pristine Ni(111), ordered monolayer of the phosphonic acid C2H7O3P (R-PO(OH)2 → RPO3H* + ½ H2, R = ethyl), molecular coverage 3.21 nm⁻², 1 per periodic cell; optB88-vdW on rev-vdW-DF2 geometries (remark: not checked against measurements; uncertain by about 0.2 μB); spin moment of the ferromagnetic slab after coating minus that before: 0.1 μB per molecule
pristine Co(0001), ordered monolayer of the carboxylic acid C19H38O2 (R-COOH → RCOO* + ½ H2, R = octadecyl), molecular coverage 3.81 nm⁻², 1 per periodic cell; r2SCAN+rVV10 on rev-vdW-DF2 geometries (remark: not checked against measurements; uncertain by about 0.2 μB); spin moment of the ferromagnetic slab after coating minus that before: 0.4 μB per molecule